Within a collision-limit estimate on ωB97M(2)//PBE0-D3(BJ), the gas-phase reaction CoCp(CO)2 → Co(CO)2 + Cp (remark: not checked against measurements; far from the other functionals) is found to have an upper-bound log10 k(p→∞) at 200 °C, with k in s⁻¹ of -32.6, an upper-bound log10 k(p→∞) at 300 °C, with k in s⁻¹ of -23.5 and an upper-bound log10 k(p→∞) at 400 °C, with k in s⁻¹ of -17.1. Within r2SCAN+rVV10, an O atom (bonded to 3 Ir of the surface) of adsorbed atomic O on Ir(111), with a quarter layer of O in fcc hollows (2×2) (coverage 0.98 per nm²) is found to have a minimum adsorbate–substrate bond length d(O–Ir) of 2.01 Å, a max. O-Ir bond length (adsorbate-substrate) of 2.04 Å and a height z (z = 0 at the top heavy atom of the adsorbate-free surface) of 0.1 Å. Within detailed balance with unit sticking on r2SCAN+rVV10//rev-vdW-DF2, MoO3 adsorbed on Mo(321) (remark: the same calculation in rev-vdW-DF2 missed its lab check on binding energies) is found to have a log10 of the desorption rate constant in s⁻¹ at 200 °C of -66.2, a log10 of the desorption rate constant in s⁻¹ at 300 °C of -51.5 and a log10 of the desorption rate constant in s⁻¹ at 400 °C of -41.2. H_i–Sn_Si in diamond cubic Si (charge 0, spin 1/2, about C3v symmetry, nucleus: Si with 4 Si at 2.34 to 2.37 Å and 1 H at 2.49 Å, 5.85 Å from the atom with the most spin, mean of 3 alike) was studied in DD-PBE0 on HSE06 geometries (remark: this charge is never the stable one; sensitive to the k-mesh; the isotropic part lacks core polarization), where its A_iso(²⁹Si) equals -1.04 MHz and its ²⁹Si dipolar hyperfine coupling T (A∥ = a_iso + 2T) equals -3.19 MHz.